First-principles data

When NbSiC2 [P3m1] (-1.2% isotropic strain within the (11-20) plane) is calculated with PET-OMat-S (machine-learned potential), the volume is 12.3 Å³ per atom.
When ordered Sn0.2Si0.8C [P3m1] (uniaxially strained by -1% along [0001]) is calculated with WC, the calculated smallest direct gap is 2.447 eV.
When RuAs2 (ruthenium diarsenide) [Pnnm] (in the unit cell of FeAs2) is calculated with PET-MAD-S 1.6 (machine-learned potential), the bulk modulus is 253 GPa.
We ran SevenNet-l3i5 (machine-learned potential) on Sn2AlTaO6 [P4/mmm] and found that its volume is 12.4 Å³ per atom.
When TaNbVC2 [R3m] (uniaxially strained by +2.25% along [0001]) is calculated with LDA, the calculated band gap is 0.00 eV.
When Si3Ge8C [Pm] is calculated with PET-OMat-S (machine-learned potential), the shear modulus (Hill average) is 48.37 GPa, the Young's modulus (Hill average) is 118.6 GPa, the Poisson's ratio (Hill average) is 0.226, the Vickers hardness (empirical estimate) is 7.304 GPa, the longitudinal speed of sound in a polycrystal is 5.472 km/s and the transverse speed of sound in a polycrystal is 3.254 km/s.
We ran PBE on Pb2AlNbO6 [P4/mmm] (remark: doubtful) and found that its mean electron effective mass is 0.40 electron masses.
When CoFeB [Ima2] is calculated with PBE, the density of states within about 0.2 eV of the Fermi level is 0.697 states/eV per atom, the spin polarisation near the Fermi level is -21.52 % and the largest spin moment on one atom is 1.989 μB.
When β-strontium cyanamide [R-3m] is calculated with GW (G₀W₀@PBE), the calculated band gap is 4.95 eV.
We ran HSE06@PBE on RbZn2BO3Cl2 [R32] and found that its calculated smallest direct gap is 6.099 eV.
When GaB3N3As [Pmm2] is calculated with HSE06@PBE, the calculated smallest direct gap is 1.798 eV.
When ZnSiN2 (zinc silicon nitride) [P3m1] is calculated with GLLB-SC, the mean electron effective mass is 0.26 electron masses.